DFT results

decomposition of surface-bound CH3CH2CH3 to surface-bound CH3CH2CH2 and hydrogen adatom on Ru(0001) by RPBE//rev-vdW-DF2 (remark: not checked against measurements) => reaction energy (each species adsorbed separately) 0.25 eV
elementary step *HF → *F + *H on Mo(110) by RPBE//rev-vdW-DF2 (remark: not checked against measurements) => reaction energy (each species adsorbed separately) -1.46 eV